bare Ru(0001) slab, reaction Co(CO)3(NO) → Co(CO)2(NO)* + CO*, 1.01 nm² cell
functional: r2SCAN+rVV10
remark: not checked against measurements
reaction energy (from the separated reactants to the adsorbed products, with the surface annealed): -4.21 eV

aminated monoclinic HfO2(001), with 3.8 bridging NH2 and 3.8 bridging OH per nm², reaction [C6H6N]* + MoO2Cl2 → Cl* + [C6H6N]MoO2Cl at a full inhibitor layer of aniline (bound by aniline + NH2* → C6H6N* + NH3; 3.8 per nm²), 1.06 nm² cell
functional: rev-vdW-DF2//r2SCAN+rVV10
remark: not checked against measurements; the slab has a lower form
reaction energy (from the separated reactants to the adsorbed products): -0.01 eV
reaction energy (from the separated reactants to the separated products): 0.60 eV

bare Cu(110) slab, MoCl5 adsorbed, 1.08 nm² cell
functional: RPBE//r2SCAN+rVV10
remark: not checked against measurements
molecular adsorption energy (negative if bound): -2.18 eV

bare W(110) slab, reaction [C5H7O2]* + Mo(C6H6)2 → [C5H7O2]Mo(C6H6)* + C6H6 at a full inhibitor layer of acetylacetone (enol) (bound by Hacac → C5H7O2* + ½ H2; 2.7 per nm²), 1.48 nm² cell, gas at 10 Pa
functional: transition-state theory on rev-vdW-DF2//r2SCAN+rVV10
remark: not checked against measurements; a spectator ligand has slipped on or left its metal; a structure isn't fully relaxed; from a constrained structure, not a true saddle; with estimated vibrations
log10 of the net rate per site in s⁻¹, ignoring competing reactions (150 °C): -18.2
log10 of the net rate per site in s⁻¹, ignoring competing reactions (250 °C): -14.9
log10 of the net rate per site in s⁻¹, ignoring competing reactions (350 °C): -12.5

clean (100) surface of TiN, reaction [C6H5O3P]H* + Ru(EtCp)2 → [C6H5O3P]Ru(EtCp)* + EtCpH (Ru(EtCp)2 = bis(ethylcyclopentadienyl)ruthenium) at a full inhibitor layer of phenylphosphonic acid (bound by PhPO3H2 → PC6H6O3* + ½ H2; 4.5 per nm²), 1.78 nm² cell
functional: optB88-vdW//r2SCAN+rVV10
remark: not checked against measurements; from a constrained structure, not a true saddle
transition-state energy (relative to the separated reactants): 6.31 eV

amorphous SiO₂ with 4.1×10¹⁴ OH/cm², reaction O-H* + Y(MeCp)3 → O-Y(MeCp)2* + MeCpH (Y(MeCp)3 = tris(methylcyclopentadienyl)yttrium) at a full inhibitor layer of (dimethylamino)trimethylsilane (bound by SiMe3(NMe2) + H* → SiC3H9* + C2H7N; 2.8 per nm²), less one molecule per cell,, 1.45 nm² cell
functional: r2SCAN+rVV10
remark: one patch of a glass that a learned potential made; the slab has a lower form
Bader charge of the reacting O atom at the transition state: -1.52 e
Bader charge of the reacting H atom at the transition state: 0.47 e
Bader charge of the reacting Y atom at the transition state: 2.03 e
Bader charge of the reacting C atom at the transition state: -0.21 e